| compound | space group | theory | result |
|---|---|---|---|
| monoclinic K5Bi2F12 | C2/m | r2SCAN meta-GGA | Fermi-level DOS projected onto Bi 6s orbitals (per eV per Bi atom) 0.57; Fermi-level DOS projected onto Bi 6p orbitals (per eV per Bi atom) 0.003; Fermi-level DOS projected onto F 2p orbitals (per eV per F atom) 0.24 |
| monoclinic Mn2Pd2Au5 | Cc | r2SCAN meta-GGA | Fermi-level DOS projected onto Mn 3d orbitals (per eV per Mn atom) 0.17; Fermi-level DOS projected onto Pd 4d orbitals (per eV per Pd atom) 0.17; Fermi-level DOS projected onto Au 5d orbitals (per eV per Au atom) 0.059 |
| orthorhombic Ir7Zn5B3 | Pmma | r2SCAN meta-GGA | Fermi-level DOS projected onto Ir 5d orbitals (per eV per Ir atom) 0.37; Fermi-level DOS projected onto Zn 3d orbitals (per eV per Zn atom) 0.014; Fermi-level DOS projected onto B 2p orbitals (per eV per B atom) 0.13 |
| monoclinic Nb2Co3Ir3 | Pm | r2SCAN meta-GGA | Fermi-level DOS projected onto Nb 4d orbitals (per eV per Nb atom) 0.30; Fermi-level DOS projected onto Co 3d orbitals (per eV per Co atom) 0.53; Fermi-level DOS projected onto Ir 5d orbitals (per eV per Ir atom) 0.36 |
| La3IrIn3Si2 | P-62m | r2SCAN meta-GGA | Fermi-level DOS projected onto La 5d orbitals (per eV per La atom) 0.46; Fermi-level DOS projected onto La 4f orbitals (per eV per La atom) 0.047; Fermi-level DOS projected onto Ir 5d orbitals (per eV per Ir atom) 0.15; Fermi-level DOS projected onto In 5s orbitals (per eV per In atom) 0.008; Fermi-level DOS projected onto In 5p orbitals (per eV per In atom) 0.14; Fermi-level DOS projected onto Si 3p orbitals (per eV per Si atom) 0.068 |
| tetragonal ordered SrAu2In1.5Al0.5 | P-4m2 | r2SCAN meta-GGA | Fermi-level DOS projected onto Sr 4d orbitals (per eV per Sr atom) 0.51; Fermi-level DOS projected onto Au 5d orbitals (per eV per Au atom) 0.082; Fermi-level DOS projected onto In 5s orbitals (per eV per In atom) 0.054; Fermi-level DOS projected onto In 5p orbitals (per eV per In atom) 0.58; Fermi-level DOS projected onto Al 3p orbitals (per eV per Al atom) 0.49 |
| tetragonal Y2Ni4RhSi3 | P-4m2 | r2SCAN meta-GGA | Fermi-level DOS projected onto Y 4d orbitals (per eV per Y atom) 0.60; Fermi-level DOS projected onto Ni 3d orbitals (per eV per Ni atom) 0.76; Fermi-level DOS projected onto Rh 4d orbitals (per eV per Rh atom) 1.24; Fermi-level DOS projected onto Si 3p orbitals (per eV per Si atom) 0.46 |
| trigonal AcNiSbH | P3m1 | r2SCAN meta-GGA | Fermi-level DOS projected onto Ac 6d orbitals (per eV per Ac atom) 0.40; Fermi-level DOS projected onto Ac 5f orbitals (per eV per Ac atom) 0.10; Fermi-level DOS projected onto Ni 3d orbitals (per eV per Ni atom) 0.80; Fermi-level DOS projected onto Sb 5s orbitals (per eV per Sb atom) 0.005; Fermi-level DOS projected onto Sb 5p orbitals (per eV per Sb atom) 0.34; Fermi-level DOS projected onto H 1s orbitals (per eV per H atom) 0.072 |